Computed values

crystal; symmetry; case; method; result
triclinic C5H10N10S2; P-1; -; r2SCAN+D3(BJ); "mass density 1.437 g cm⁻³; avg. NN distance r_NN 1.167 Å; unit-cell edge length a 7.514 Å; lattice constant c 10.92 Å; first-shell ⟨d⟩ at the S site 1.669 Å"
tetragonal LiNaAl2Se4; I-42m; -; DFT-HSE06; formation energy per atom -1.2 eV atom⁻¹
orthorhombic KAgO2; Pmmm; -3% (001) biaxial strain; SCAN; "energy relative to the unstrained structure 13.36 meV/atom; mean biaxial stress (tension positive) -4.591 GPa"
orthorhombic HfIr6Sn; Cmmm; P4/mmm ordered phase; PET-MAD-S 1.6 (machine-learned potential); V/N 15 Å3/atom
tetragonal Ag8Ge; I4/mmm; -; DFT-PBEsol; calculated electronic band gap 0.0 eV
trigonal RuRh; P-3m1; +2% axial strain in the [11-20] direction; DFT-PBEsol; "density of electronic states g(E) within roughly 0.2 eV on either side of the Fermi level 1.180 states/eV per atom; energy relative to the unstrained structure 6.930 meV/atom; σ (uniaxial, tension positive) 8.282 GPa"
hexagonal RbAlSbH; P63mc; -; DFT-HSE06; "single-crystal elastic constant C33 41.74 GPa; single-crystal elastic constant C44 15.34 GPa; Poisson's ratio (Voigt–Reuss–Hill average) 0.229; speed of sound (longitudinal, polycrystalline) 3.865 km s⁻¹; shear sound speed (polycrystalline) 2.292 km s⁻¹; θ_D^el 250.0 K"
orthorhombic AsF3; Ama2; -; HSEsol; "calculated smallest valence-to-conduction band gap at the same k-point 7.032 eV; median photon energy hν for optical transitions 10.98 eV"